First-principles data

Compound  Space group  Functional  Result
Mg2ScSn2  Cmcm  r2SCAN meta-GGA  ħω_p (intraband, unscreened) 4.28 eV; minimum unscreened ħω_p over polarizations 3.52 eV; lowest plasmon energy ħω_pl 13.48 eV; localized surface plasmon resonance quality factor −ε1/ε2 at 633 nm 0.26; solar absorptivity of the opaque material 33 %; light transmittance τv of a 10 nm layer 16 %
Fe3Mn5  Cmmm  r2SCAN meta-GGA  CIELAB lightness 83; a* value 0.00; yellowness (b*) 7; CIELAB chroma C* 7